First-principles data

- a free-standing (110) film of 6 cation layers cut from tetragonal (P42/nmc) ZrO2, indexed on a 3.6 × 3.6 × 5.2 Å cell, with 1 × (O replaced by NH) on each face per 26 Å² cell: HSE06 on r2SCAN+rVV10 geometries (remark: not checked against measurements; it may have no barrier to the lower form; sensitive to the arrangement of H; only metastable; the k-mesh can miss a band edge) bulk-referenced electron affinity (average of the two surfaces) 2.17 eV
- free-standing (100) slab of polar orthorhombic (Pca21) Hf0.5Zr0.5O2 with 6 cation layers, polar axis c, Hf and Zr in alternate planes, with 2 × (O replaced by NH) on each face per 26 Å² cell: one-shot HSE06 on r2SCAN+rVV10 orbitals and geometries (remark: not checked against measurements; sensitive to the arrangement of H; the k-mesh can miss a band edge) electron affinity χ of the positively poled surface, referenced to the bulk conduction band minimum 0.86 eV, depth of the bulk conduction band minimum below the vacuum level of the negative polar face 1.03 eV
- free-standing HfO2 slab (parent phase: monoclinic P21/c, orientation: (011), cation layers: 8), at -3% biaxial strain, bare: one-shot HSE06 on r2SCAN+rVV10 orbitals and geometries (remark: not checked against measurements; the k-mesh can miss a band edge) bulk-referenced electron affinity (average of the two surfaces) 2.38 eV